[rev-vdW-DF2] reaction Ni(CH2CHCH2)(Cp)* → Ni(Cp)* + CH2CHCH2* on Ni/Si-terminated NiSi(111) precovered with 2.6 Si per nm², A = 1.16 nm² (remark: this method missed its lab check on clean surfaces' barriers): activation barrier from the adsorbed reactant = 0.50 eV
[RPBE//rev-vdW-DF2] reaction TiF4* + Al* → TiF3* + AlF* on Al-terminated γ-TiAl(110) precovered with 17.5 Al per nm², A = 1.37 nm² (remark: the barrier may be too low, as DFT didn't follow the whole path): activation barrier from the separately adsorbed reactants = 0.71 eV
[DD-RSH-CAM] MgZnSe2 in P-4m2, interstitial Pd, an ordered alloy (remark: a lower state may be missing; this method missed its lab check on levels): zero phonon line (electron capture at charge +1) = 2.35 eV, relaxation energy (electron capture at charge +1) = 0.88 eV, emission peak if radiative (electron capture at charge +1) = 1.47 eV, emission width at 300 K (electron capture at charge +1) = 0.51 eV
[LDA] zinc-doped ZrO2 in the polar Pca2_1 phase, Zn on 3.12% of cation sites with compensating V_O on 1.56% of O sites, (001)-oriented film at 0% biaxial strain, single Zr31ZnO63 special quasirandom structure, lowest unconstrained polarization-switching path found for 32 formula units (remark: not checked against measurements): switching barrier = 22.0 meV per formula unit
[harmonic transition-state theory on RPBE//rev-vdW-DF2] the reaction SiH2Cl2* → SiHCl2* + H* on Si-terminated CoSi2(111) precovered with 0.7 iPr-dad per nm², 1.49 nm² cell, iPr-dad: 1,4-diisopropyl-1,4-diazabutadiene (remark: the saddle is mainly another motion than the bond's breaking): log10 of the backward rate constant in s⁻¹ (300 °C, per site at unit coverages) = 1.3, log10 of the reaction probability per collision from the gas (300 °C, if the layer doesn't block it) = -9.6
[r2SCAN+rVV10] one S adatom on a single-layer h-BN sheet (remark: not checked against measurements): adsorption energy from the free atom (negative if bound) = -0.761 eV
[HSE06 on r2SCAN geometries] crystalline InGaZnO4 (R3m) at a substitutional V doping level of 1.4×10²¹/cm³ (In-site fraction 11.1%), crystalline, separate Ga and Zn layers, periodic dopants (q = 0, site sym. m), undoped r2SCAN cell, w/o SOC (remark: not checked against measurements; another form is close in energy, and other methods may prefer it; the relaxation didn't fully converge): share of the conduction band edge on V = 0.9 %, spin splitting of the conduction band edge (minority minus majority) = 0.006 eV
[LAK on r2SCAN geometries] Si-doped MgZnO2 (Pmc2₁) with 3.12% of the Zn sites replaced by Si (6.6×10²⁰ cm⁻³), ordered alloy, neutral dopants in a periodic supercell, undoped r2SCAN lattice parameters, without SOC (remark: not checked against measurements): Fermi level above the conduction band edge (undoped host with as many electrons in rigid bands) = 1.084 eV, density of states at the Fermi level (undoped host with as many electrons in rigid bands) = 2.3e+21 per eV per cm³
[HSE06] defect complex of an oxygen vacancy and an added nitrogen atom near the a-HfO2/a-In2O3 heterointerface, 0.0 Å from interface 1 on the amorphous HfO2 side (remark: one site in one model; a lower state of another sort isn't counted; a lower structure may be missing; the defect moves or rebonds away from this site; includes a wider rearrangement of the stack; its depth differs with its charge; not checked against measurements): passivation reaction energy (negative if exothermic) exchanging atoms with N2 molecules (Fermi level at mid-gap of amorphous In2O3) = 0.81 eV, passivation reaction energy (negative if exothermic) from NH3, releasing 3/2 H2 (Fermi level at mid-gap of amorphous In2O3) = 1.92 eV
[r2SCAN] an O vacancy with added F near the interface of Al2O3 on GaN(0001), 4.8 Å into the amorphous Al2O3 from interface 1, the Ga face, (0001), of GaN against Al2O3 (remark: one site in one model; shallow levels aren't counted): stable charge across the gap of GaN = 1 e
[r2SCAN] As dangling bond (backed by two Ga and one In) with Se in place of the As near the interface of Al2O3 on In0.5Ga0.5As(110), 0.6 Å beneath interface 1 in In0.5Ga0.5As, upper (110) In0.5Ga0.5As–Al2O3 interface (remark: one site in one model; shallow levels aren't counted): stable charge across the gap of In0.5Ga0.5As = 0.00 e
[HSE06 on r2SCAN geometries] amorphous In-Ga-Zn oxide (In:Ga:Zn = 3:1:1), O atom (bonded to 1 In and 2 Ga; 2.55 Å from the defect) at interstitial H (charge -1; as H on metal; nearest metals In at 1.9 Å, In at 1.9 Å, Ga at 3.2 Å, Ga at 3.3 Å and Ga at 3.3 Å) (remark: such values missed their lab check; a learned potential made the glass; usually not the lowest form at this charge): quadrupole coupling C_Q of ¹⁷O = 4.01 MHz
[r2SCAN+rVV10] amorphous Zn2SiO4, reaction Zn-O + HF → Zn-F + H-O of one molecule with one Zn-O bond, at one 1.95 Å bond picked as typical, with the attacked Zn bonded to 4 O, and the leaving O to 1 Si and 2 Zn at angles of 109° and 135° to the bond (remark: not checked against measurements; a learned potential made the glass; the search is unsure in glasses with a metal): energy of the molecule beside the bond before it reacts (relative to the free gas and the empty glass) = -0.41 eV
[HSE06] α-gallium nitride, complex formed by fluorine replacing nitrogen and germanium replacing gallium, total spin moment of 0 μB in the +3 charge state and 1 μB in the +2 charge state (remark: one charge is never the lowest (negative U); the pair isn't bound at some charges; one vibration describes it poorly; from an extrapolated curve; such barriers missed their lab check, and real ones can be far lower): classical capture barrier from the configuration-coordinate curves (electron capture at charge +3) = 0.00 eV, Marcus capture barrier (electron capture at charge +3) = 0.00 eV, Marcus capture barrier (hole capture at charge +2) = 0.00 eV
[rev-vdW-DF2] Ir(111) (clean), band of the symmetric C-H stretch of CH3 bonded to Ir (one mode per cell) at the reacting site before the step Me* + H* → CH4 (earlier: CH4 dissociates at a bond to H), simulation cell of 1.0 nm² (remark: not checked against measurements): infrared intensity (per cell, field normal to the surface) = 3.1 km/mol
[r2SCAN] N on Si's site near the interface of SiO2 on Si(001) (model 3), d_int = 7.3 Å (in Si, from interface #1) (remark: one site in one model; the same calculation in HSE06 missed its lab check): transition level above valence band of Si (+1/0) = 0.02 eV, transition level above valence band of Si (0/-1) = 0.63 eV
[r2SCAN on HSE06 geometries] rutile titanium dioxide in P4_2/mnm, No. 136, molybdenum replacing titanium, charge +1, spin 1/2, about Cs symmetry, nucleus: O with 1 Mo at 1.96 Å and 2 Ti at 1.97 to 2.01 Å, 1.96 Å from the atom with the most spin, mean of 2 alike (remark: its structure isn't quite that of the measured centre; in a test radical the isotropic part was over 25% off the all-electron value): isotropic ¹⁷O hyperfine coupling a = -2.18 MHz, axial ¹⁷O hyperfine coupling b (A∥ = a + 2b) = -6.61 MHz
[DD-RSH-CAM] ferroelectric lithium niobate, platinum at an interstitial site (remark: a lower state may be missing; a further charge may be stable; the carriers may be the host's own; a charge may not be stable; the guest may have taken a host atom's site; this method missed its lab check): highest stable charge = 6 e
[r2SCAN] amorphous mixed oxide of indium, gallium and zinc in the atomic proportions 1:1:4, O atom (bonded to 4 Zn; 3.53 Å from the defect) at an O vacancy (charge +2; the missing O was bonded to 4 Zn; nearest metals Zn at 1.9 Å, Zn at 2.0 Å, Zn at 2.2 Å, Zn at 2.5 Å and Zn at 3.4 Å) (remark: not checked against measurements; a learned potential made the glass; includes a lasting rearrangement of the glass; without the cell's charged background, about 0.2 eV higher per unit of positive charge; with the core hole its sign may differ): initial-state O 1s binding-energy shift (relative to its element's mean in the defect-free film) = -0.03 eV, initial-state O 1s binding-energy shift (relative to the same atom without the defect) = -0.09 eV
[HSE06 on r2SCAN+rVV10 geometries] perovskite CaTiO3 with 1 K on the Ca site and 1 Ta on the Ti site in 8 formula units, one quasi-random structure, cell and atomic positions fully optimized (remark: not checked against measurements; the perovskite cell's tilts and polarity may come from its cation order): energy relative to 0.875 perovskite CaTiO3 + 0.125 perovskite KTaO3 = 79.5 meV per formula unit
[r2SCAN] an extra Si atom in amorphous Ru46W28N26, relaxed from the largest voids, mean over sites (remark: a learned potential made the glass): Bader charge of Si (at rest) = 1.03 e, Bader volume of Si (at rest) = 10.5 Å³, magnetic moment of Si (at rest) = 0 μB, distance from Si to its nearest atom (at rest) = 2.06 Å
[harmonic transition-state theory on RPBE//rev-vdW-DF2] transfer of one bromine atom from ScBr3* to the surface, leaving ScBr2*, on Al3Sc(111) (Al/Sc-terminated, 3.4 preadsorbed CH3CH(CH2)CH3/nm²), A = 1.16 nm² (remark: the barrier may be too high, as the path starts above the reactants' lowest state; the saddle has no imaginary mode on a rigid slab; the layer rearranges into a higher form than its reference, and a lower one may exist; any barrier to entering the layer is left out; may be too fast, as any rise to the separated fragments isn't counted): log10 of the reaction probability per collision from the gas (300 °C, if the layer doesn't block it) = -20.6
[RPBE//rev-vdW-DF2] RuF5(a) → RuF4(a) + F(a) on the Ru(0001) surface with a preadsorbed aluminum density of 13.8 atoms/nm², surface cell area 1.02 nm² (remark: further bonds break past the saddle): energy of the transition state relative to the gas-phase reactant = -5.30 eV, energy of the transition state less that on the clean surface, both relative to the gas = -2.74 eV
[transition-state theory on HSE06-D3(BJ)//r2SCAN+rVV10 with a CCSD(T) cluster correction] Si0.5Ge0.5(100)-(2×1), with one H on each dimer atom, etch step (*Ge)(*Si)Ge(OH)2 + H2O(g) → (*Ge)Ge(OH)3 + *SiH (H2O breaking the Ge-Si back bond; once the site has reacted with 1 H2O), at the Ge that starts bonded to O at 1.79, O at 1.80, Si at 2.40 and Ge at 2.44 Å, whose 2.40 Å bond breaks, 1.22 nm² cell (remark: r2SCAN+rVV10 missed its lab check on barriers; one random arrangement of the alloy): log10 of the rate of crossing the barrier in s⁻¹ (from the gas at 1 Torr, per free site, 25 °C) = -23.6, log10 of the rate of crossing the barrier in s⁻¹ (from the gas at 1 Torr, per free site, 250 °C) = -12.6, log10 of the rate of crossing the barrier in s⁻¹ (from the gas at 1 Torr, per free site, 600 °C) = -6.7, log10 of the rate constant of crossing the barrier in s⁻¹ (from the adsorbed state, 25 °C) = -19.5, log10 of the rate constant of crossing the barrier in s⁻¹ (from the adsorbed state, 250 °C) = -5.9, log10 of the rate constant of crossing the barrier in s⁻¹ (from the adsorbed state, 600 °C) = 1.3